Simulation summary

hybrid DFT (HSE06) run on zinc-blende InP in No. 216, point defect Ga_P, in its lowest form at each charge (remark: the same atoms are lower as another defect; the spin is unsure) finished: relaxation volume (charge +1, Fermi level at the valence band top) = 13.4 Å³, relaxation volume (charge +1, Fermi level at the conduction band bottom) = 27.6 Å³, slope of the formation energy with tensile biaxial strain in the (001) plane (charge +1, Fermi level at the valence band top) = -54 meV/%, slope of the formation energy with tensile strain under uniaxial stress along [110] (charge +1, Fermi level at the valence band top) = -27 meV/%
hybrid DFT (HSE06) run on rutile SnO2 in P42/mnm, Al on Sn's site next to Nb on Sn's site, in its lowest form at each charge (remark: not checked against measurements) finished: lowest principal value of the elastic dipole (positive if it expands the crystal) (charge 0) = -18.5 eV, middle principal value of the elastic dipole (positive if it expands the crystal) (charge 0) = -14.0 eV, highest principal value of the elastic dipole (positive if it expands the crystal) (charge 0) = -9.2 eV
transition-state theory on PBEsol with r²SCAN+rVV10's prefactor run on lone Ag adatom on stepped Zn(0001) at the B step (triangular microfacet) (remark: the same calculation in r2SCAN+rVV10 missed its lab check on barriers) finished: rate per path of descending the step by a hop (25 °C) = 5.3e+10 s⁻¹
HSE06 ΔSCF on r²SCAN+rVV10 geometries run on hydroxylated monoclinic HfO2(-111) surface (2.3 terminal OH/nm², 2.3 bridging OH/nm²), surface Hf atom (bonded to 6 O, and to Cl of the adsorbate; 1.8 Å below the adsorbate-free surface's top heavy atom; one of 2 alike) beside intact adsorbed InCl3, coverage 0.76 per nm² (remark: its lab check passed, but had no case like this; its calibration, in a metal, may not carry over; less sure for a transition metal in a compound) finished: core-level Hf 4f7/2 binding energy (from the vacuum level of the adsorbate-free surface, calibrated to one measured line) = 21.42 eV
DFT (r2SCAN) run on amorphous In-Zn oxide (In:Zn = 1:2), In atom (bonded to 5 O; 2.73 Å from the defect) at interstitial H (charge +1; as a hydroxyl; nearest metals Zn at 2.3 Å, In at 2.7 Å, Zn at 2.8 Å, In at 2.9 Å and Zn at 3.0 Å) (remark: not checked against measurements; a learned potential made the glass; includes a lasting rearrangement of the glass; without the cell's charged background, about 0.2 eV higher per unit of positive charge; with the core hole its sign may differ) finished: initial-state In 1s binding-energy shift (relative to its element's mean in the defect-free film) = -0.01 eV, initial-state In 1s binding-energy shift (relative to the same atom without the defect) = 0.31 eV
r²SCAN+rVV10//rev-vdW-DF2 run on BF2 adsorbed on Ir(100) (remark: the same calculation in rev-vdW-DF2 missed its lab check) finished: formation energy (against HF(g), BH3(g) and H2(g)) = -4.14 eV
HISS run on H_i near the SiO2/Si(001) interface, biaxially stretched by 1.5%, 1.2 Å into the amorphous SiO2 from interface 1, bonded to 1 Si at charge +1, bonded to 1 H at charge -1, Fermi level at the VBM of Si, against H2 molecules (remark: one site in one model; its rebonding leaves an atom further out short of a bond; the H stays a proton, with its electrons on the stack's own atoms; not checked against measurements) finished: formation energy (charge 0) = 1.21 eV
r²SCAN+rVV10 run on (101) surface of α-cristobalite SiO2 with 4.9 Q³ silanols/nm², band of the O-H stretch of OH bonded to Si (mixed with the O-H stretch of weakly hydrogen-bonded OH bonded to Si; one mode per cell) at the reacting site after the step O-SiMe3* + AlMe3 → O-AlMe2* + SiMe4 (earlier: SiMe3(NMe2) binds at O-H and loses NMe2 as HNMe2), 1.6 nm² cell (remark: such values missed their lab check in r2SCAN+rVV10; the product may have lower forms; rough for a hydrogen-bonded group) finished: anharmonic wavenumber (Morse estimate) = 3588 cm-1
HSE06 ΔSCF run on amorphous InGa3Zn2O8 with an amorphous Al2O3 overlayer, O atom (bonded to 1 H at 0.97 Å, 1 Ga at 1.95 Å and 2 Zn at 2.02 to 2.10 Å; bonded to the added H; 2.4 Å into the amorphous InGa3Zn2O8 from the interface) at W on Ga's site with added H (charge +4; 2.5 Å into the amorphous InGa3Zn2O8 from the interface) in a stack (remark: atoms' shifts narrowly missed their lab check; one small model of the interface; includes a wider rearrangement of the stack; an unsure alignment; a lower structure may be missing) finished: core-level O 1s binding-energy shift (relative to the same atom without the defect) = 3.25 eV
DFT (r2SCAN) run on substitutional germanium on an hafnium site in a-Hf41Si11N48, mean over sites (remark: not checked against measurements; a learned potential made the glass; some hops differ from the host atom's; sites were chosen for an easy hop of the host's atom) finished: binding energy to a neighbouring Hf vacancy (positive if they attract) = -0.38 eV, activation energy of the vacancy hop relative to Hf's own (barrier difference less binding) = -0.97 eV
LAK on r²SCAN geometries run on amorphous In-Ga-Zn oxide (In:Ga:Zn = 4:1:1), O atom (bonded to 4 In at 2.12 to 2.28 Å), defect-free, quenched sample 7 (remark: such values missed their lab check; a learned potential made the glass) finished: quadrupole coupling C_Q of ¹⁷O = 1.68 MHz
ωB97M-V/SMD//B3LYP-D4 run on aqueous reaction of water with the SiGe model cluster Si(GeH3)(OH)2-GeH3 that breaks the Si–Ge bond, 1 further explicit water, in pure water, direct path with no adduct (remark: this method missed its lab check) finished: Gibbs energy of the reactant complex relative to the separated reactants (25 °C) = 12.3 kJ/mol, Gibbs energy of the first transition state relative to the separated reactants (Si-O forms, Si-Ge breaks and H transfer, 25 °C) = 87.5 kJ/mol, Gibbs energy of the intermediate relative to the separated reactants (with the bond broken and a new group on the center, 25 °C) = 81.2 kJ/mol, Gibbs energy of the second transition state relative to the separated reactants (H transfer, 25 °C) = 81.7 kJ/mol, Gibbs energy of the product complex relative to the separated reactants (25 °C) = -83.3 kJ/mol
DFT (r2SCAN) run on Pt solute at the (10-11)[1-210] symmetrical tilt grain boundary in hcp Ru, substituting on the most open Ru site, one solute atom per 0.66 nm² (remark: this method missed its lab check) finished: segregation energy from a substitutional site in bulk Ru (negative if bound) = -0.06 eV
r²SCAN ΔSCF run on amorphous InGaZnO4, In atom (with a share of the trapped electrons; neighbours O at 2.07, 2.20, 2.24 and 2.31 Å; H at 2.30 Å; nearest metal In at 2.80 Å; 1.95 Å from the defect) at an O vacancy with one H 2.3 Å away (charge -1; as H on metal; the missing O was bonded to 3 In and 1 Ga; the metals nearest to the vacant site are In at 1.9 Å, In at 1.9 Å, Ga at 2.1 Å, In at 2.6 Å and Ga at 3.6 Å) (remark: not checked against measurements; a learned potential made the glass; it may ionize in a larger cell; metals trap two of the electrons, and in HSE06 such forms are almost never as stable as charge +1; without the cell's charged background, about 0.2 eV higher per unit of positive charge) finished: core-level In 3d binding-energy shift (relative to its element's mean in the defect-free film) = -0.19 eV
transition-state theory with Eckart tunneling on PBE0-D3(BJ)//ωB97X-D3(BJ) run on gas-phase oxidative addition of CH4 to Co(CO)3 to form CoH(CH3)(CO)3 (remark: the same calculation in ωB97M-V missed its lab check on rates; may be far slower at low pressure) finished: log10 of the rate constant in cm³ molecule⁻¹ s⁻¹ (100 °C, high-pressure limit) = -24.8, log10 of the rate constant in cm³ molecule⁻¹ s⁻¹ (200 °C, high-pressure limit) = -22.2, log10 of the rate constant in cm³ molecule⁻¹ s⁻¹ (300 °C, high-pressure limit) = -20.4, log10 of the rate constant in cm³ molecule⁻¹ s⁻¹ (400 °C, high-pressure limit) = -19.1
hybrid DFT (HSE06) run on zinc-blende GaAs, point defect W_Ga, charge 0, spin 1/2, about D2d symmetry, nucleus: Ga with 4 As at 2.45 to 2.47 Å, 4.02 Å from the atom with the most spin, mean of 8 alike (remark: the ground state is unsure) finished: net spin on the atom (in its Voronoi cell) = 0.004 electrons, net s spin on the atom (in its PAW sphere) = 0.001 electrons, net p spin on the atom (in its PAW sphere) = 0.003 electrons
DFT (r2SCAN) run on HfB2 in P6/mmm, Zn migration by the interstitial mechanism (remark: not checked against measurements; a lower path may be missing) finished: migration barrier (along [001]) = 3.51 eV, upper bound on the migration barrier (in all three dimensions) = 3.59 eV, migration barrier as a true interstitial, never resting on a host atom's site = 0.26 eV
DFT (PBEsol) run on ZrC in No. 225, in tension along [111], other stresses relaxed finished: true tensile stress (at 1% tensile strain) = 3.81 GPa, true tensile stress (at 2.5% tensile strain) = 9.52 GPa, true tensile stress (at 5% tensile strain) = 18.9 GPa, true tensile stress (at 7.5% tensile strain) = 28.0 GPa, true tensile stress (at 10% tensile strain) = 36.5 GPa, true tensile stress (at 12.5% tensile strain) = 44.3 GPa
r²SCAN + harmonic transition-state theory run on Ge DB backed by three Ge atoms near the Ge(001)/SiO2 interface, 1.1 Å into the Ge from interface 2, total charge 0, reaction: Ge-H → bare Ge + H in a nearby bond (remark: one path at one site in one model; the products have a lower arrangement; only H's modes are counted; no tunnelling; not checked against measurements) finished: kinetic isotope effect on the reverse rate, hydrogen over deuterium (at 125 °C) = 1.7, kinetic isotope effect on the reverse rate, hydrogen over deuterium (at 400 °C) = 1.5
r²SCAN ΔSCF on r²SCAN+rVV10 geometries run on OH- and H-passivated Si(100)-2×1 (one of each per dimer, OH lining one side of the row and H the other), C atom (in C12H31MoN4; bonded to 3 H and N; C-N 1.47 Å; one of 2 alike) of reacted Mo(NtBu)2(NMe2)2 (turned into C12H31MoN4 (with H from the slab, on O)), coverage 0.42 per nm² (remark: its lab check passed, but had no case like this; the surface is metastable, as it has a lower form; other products may be lower) finished: core-level C 1s binding energy (from the vacuum level of the adsorbate-free surface, calibrated to one measured line) = 289.94 eV
RPBE//rev-vdW-DF2 run on SiH3N(CH3)2* → SiH2N(CH3)2* + H* on the Si-terminated CoSi2(111) surface with 1.8 PF3/nm² preadsorbed, 1.12 nm² cell (remark: the clean surface was searched harder than the layer; the clean surface's value is doubtful) finished: energy of the transition state less that on the clean surface, both relative to the gas = 0.22 eV
hybrid DFT (HSE06) run on wurtzite AlN in P63mc, Si on Al's site next to a vacancy of Al, charge -1, spin 1/2, about C1 symmetry finished: net spin on all the Al atoms = 0.01 electrons, net spin on all the N atoms = 0.99 electrons, net spin on all the Si atoms = 0.00 electrons
DD-RSH-CAM run on alpha-MoO3 in Pnma, Au on Mo's site finished: distance from the Au atom to its nearest neighbour, O (charge +1) = 1.87 Å, displacement of the Au atom from the lattice site (charge +1) = 0.58 Å, distance from the Au atom to its nearest neighbour, O (charge 0) = 1.92 Å, displacement of the Au atom from the lattice site (charge 0) = 0.49 Å, distance from the Au atom to its nearest neighbour, O (charge -3) = 1.91 Å, displacement of the Au atom from the lattice site (charge -3) = 0.15 Å
PBE0-D3(BJ) on r²SCAN+rVV10 geometries run on amorphous Zr2Al2O7, reaction Zr-O + HBr → Zr-Br + H-O of one molecule with one Zr-O bond, at one 2.17 Å bond picked as typical, with the attacked Zr bonded to 8 O, and the leaving O to 1 Al and 2 Zr at angles of 97° and 112° to the bond (remark: a learned potential made the glass) finished: calculated gap of the cell at Γ (before the molecule comes) = 6.10 eV
r²SCAN+rVV10 run on isolated Co adatom on one Ir layer pseudomorphic with Cu(111) (remark: probably depends on the cell's size; the added element's arrangement is assumed) finished: distance to the nearest Ir atom (at its lowest site) = 2.44 Å, height above the clean surface's outermost atom (at its lowest site) = 1.93 Å, Bader charge (at its lowest site) = 0.57 e, magnitude of its Hirshfeld spin moment (at its lowest site) = 2.23 μB
r²SCAN + T-matrix run on diamond-cubic Ge, point defect Na_i, charge +1 (remark: not checked against measurements) finished: lowest resonant phonon-scattering frequency (sharp or broad, from the scattering phase shifts) = 3.8 THz
HISS run on silicon vacancy close to the Si(001)/Si2N2O interface, 5.2 Å into the Si from interface 1, at a site bonded to 4 Si (remark: one site in one model; a nearby site is lower; a lower state of another sort isn't counted; the same calculation in HSE06 missed its lab check) finished: transition level above valence band of Si (0/-1) = 1.18 eV
DFT (r2SCAN) run on AuSn in No. 194, NiAs-type structure, in shear on (0001) along [1-100], other stresses relaxed finished: lowest phonon frequency (over a small supercell's wavevectors without the translations, negative if imaginary, at 12.2% shear strain) = 0.84 THz
CCSD(T)//ωB97X-D3(BJ) run on gas-phase ion-pair formation e⁻ + SeMe(OSiMe3) → SeMe⁻ + OSiMe3⁺ (rearranged) + e⁻ (remark: not checked against measurements) finished: thermochemical threshold energy at 0 K = 7.17 eV
hybrid DFT (HSE06) run on monoclinic (P21/c) ZrO2 with Ga on 9.38% of the cation sites and V on 9.38% of the cation sites, stress-free, one quasi-random Zr26Ga3V3O64 cell finished: mean static permittivity (at fixed strain) = 21.8, lowest principal static permittivity (at fixed strain) = 16.9, middle principal static permittivity (at fixed strain) = 22.9, highest principal static permittivity (at fixed strain) = 25.6
r²SCAN+rVV10 run on non-centrosymmetric orthorhombic Pca21 HfO2 with S on 3.12% of the anion positions, stress-free, Hf32O62S2 cell, lowest unconstrained path found for polarization reversal in 32 formula units (remark: the saddle is unconfirmed) finished: volume per cation site (at the transition state) = 33.70 Å³, calculated band gap (at the transition state) = 3.44 eV
r²SCAN-D4//ωB97X-D3(BJ) run on reactant complex of the gas-phase protolysis NbH3Cp2 + HCOOH → NbH3(HCOO)Cp + CpH, singlet (remark: not checked against measurements) finished: enthalpy at 298 K relative to the separated reactants = -38.6 kJ/mol